formula; space group; system; method; remark; result
Zr₂TaMoC₄; R3m; (11-20) slab, 6.4 Å thin film; PBEsol; -; surface formation energy 3.2 J/m^2
RuRhCoAl3; P3m1; -; MACE-MPA-0 (machine-learned potential); -; "single-crystal elastic constant C44 109.3 GPa; Poisson's ratio (Voigt–Reuss–Hill average) 0.253; longitudinal sound velocity vl (polycrystalline) 6.946 km/s; transverse acoustic velocity vT in polycrystalline form 3.995 km/s; Debye temperature (elastic) 562.1 K"
Y₂Sc₂AlN₅; C2/m; (100) slab, 14.1 Å thin film; r2SCAN+SOC; -; electron affinity (EA) 2.8 eV
AgSn₄Sb₅; I4/mmm; (001) slab, 15.0 Å thin film; HSE06; doubtful: it includes the strain energy of another functional's geometry; surface formation energy 0.2 J/m^2